formula  space group  case  theory  volumetric mass density [g/cm3]  cohesive energy (E_coh) [eV per atom]  total DOS at the Fermi energy [per eV per atom]
monoclinic Ti18Ga22N9 (titanium gallium nitride)  C2/m, #12  spin polarization neglected  r²SCAN  6.25  4.82  0.396